Calculated properties

crystal; space group; case; theory; result
β-Ga2O3; -; defect pair of an O-site vacancy and a Li-on-Ga substitution, charge 0, on the O site with 3 Ga at 1.84 to 1.94 Å and the Ga site with 4 O at 1.84 to 1.87 Å, atom: Li with 3 O at 1.79 to 1.82 Å, part of the defect; DFT (r2SCAN); Bader charge of Li (ground state) 0.84 e
Mo1 N1; Pnma; Li(i) diffusion, lattice constants b < c < a; DFT (r2SCAN); "Bader charge of Li (at the transition state) 0.80 e; magnetic moment of Li (at the transition state) 0 μB; relaxation volume (at the transition state) 10.6 Å³; shortest Li-N distance (at the transition state) 1.73 Å; shortest Li-Mo distance (at the transition state) 1.97 Å"
C1 Zr1; Fm-3m; Li diffusion via vacancies, replacing zirconium, with a zirconium-site vacancy as its partner; DFT (r2SCAN); "Bader charge of Li (in the lowest state) 0.87 e; magnetic moment of Li (in the lowest state) 0 μB; relaxation volume (in the lowest state) -3.4 Å³; shortest Li-C distance (in the lowest state) 2.24 Å"